DFT results

Q: What does PBEsol give for Mg2Hg4Se5Te in P3m1?
A: The lowest Γ-point phonon frequency excluding acoustic modes (imaginary reported as negative) is 14.91 cm^-1.

Task: estimate the PBEsol result for monoclinic ScAlB2N4 in Pm.
Answer: theoretical smallest direct gap 2.104 eV

Task: estimate the PET-OMAD-S+D3(BJ) (machine-learned potential) result for MgCd7SSe7 in P3m1 (-0.5% biaxial strain in the (0001) plane).
Answer: strain energy per atom 0.339 meV per atom and mean biaxial stress (tension positive) -0.411 GPa

Task: estimate the r2SCAN+D4 result for triclinic LaSeO3F in P-1 (remark: doubtful: it includes the strain energy of another functional's geometry).
Answer: formation energy -2.57 eV/atom

Task: estimate the HSE06 result for monoclinic V2Cu in P21/m.
Answer: lowest Γ-point phonon frequency excluding acoustic modes (imaginary reported as negative) 87.60 cm^-1

Q: What does HSE03 give for orthorhombic Gd2Mn2Si5Ge in Amm2 (remark: doubtful)?
A: The volume is 17.8 Å³/atom.

Task: estimate the PBEsol+DMFT result for HfNbSe2Te2 in P-3m1.
Answer: long-time d-shell moment in the paramagnet (maximum over sites) 0.318 Bohr magnetons, largest instantaneous d-shell moment m_inst 1.729 Bohr magnetons and quasiparticle mass enhancement 1/Z 1.183

Q: What does PBEsol give for Ga3AlP3N in Amm2 (remark: without LO-TO splitting)?
A: The highest-frequency Γ mode without LO–TO splitting is 461 cm^-1.

Task: estimate the r2SCAN result for NiCu2Pt in P4/mmm.
Answer: basal-plane resistivity due to electron-phonon scattering at 300 K 5.722 μΩ-cm, c-axis ρ_e-ph at 300 K 6.657 μΩ-cm, electron-phonon interaction constant lambda 0.226 and electronic mean free path at T = 300 K 14.25 nm

Task: estimate the PBEsol result for orthorhombic PdAg in Pmmn.
Answer: ρ 11.45 g/cm3, mean nearest-neighbour distance 2.756 Å, lattice constant a 2.806 Å, unit-cell parameter b 4.604 Å, length of lattice vector c 4.814 Å and mean distance d_avg of the 12 nearest atoms from the Pd site 2.799 Å

Task: estimate the PET-OMat-S+D3(BJ) (machine-learned potential) result for monoclinic K4H4TeSSe2 in Cm.
Answer: volume 25.2 Å³/atom

Q: What does SOGGA11 give for tetragonal W2GaP in P4mm?
A: The lowest Γ-point phonon frequency excluding acoustic modes (imaginary reported as negative) is 106.4 cm^-1.